DFT results

At the HSEsol level, Ag2AlGaSSe3 (P1) shows a calculated bandgap of 1.96 eV.
At the r2SCAN+rVV10 level, PbGe2F6(010) (C2/m) (13.9 Å film) shows a surface energy per unit area of 0.16 J/m².
According to PBEsol, Te-site S (site 2 of 3) in a sheet of Ta2Te3 (1 in 18) (remark: doubtful) has a work function Φ of 4.71 eV.
According to PBEsol, MgCd3S2Te2(010) (Cm) (4.3 Å film) has a calculated bandgap of 2.33 eV.